Computed values

Calculations on Ni on Al's site in α-Al2O3 (R-3c) (net spin 0 μB at charge +1 and 1 μB at charge 0) with HISS + one-dimensional multiphonon theory with HSE06 coupling (remark: the carrier changes its orbital on the way; other routes probably dominate; such values missed their lab check badly, and real capture can be far faster) yield a σp (direct multiphonon, 300 K, q = 0) of 7.7e-18 cm².

With r2SCAN + one-dimensional multiphonon theory with HSE06 coupling, we obtain for the phosphorus-carbon pair (P_Si–C_Si) in 4H-SiC (kk configuration on Si sites, total magnetic moment 0 μ_B for q = +1 and 1 μ_B for q = 0) (remark: one charge is never the lowest (negative U); from an extrapolated curve; other routes probably dominate; such values missed their lab check badly, and real capture can be far faster) a direct multiphonon-emission cross section for conduction-band electron capture at 300 K, q = +1 of 2.1e-18 cm².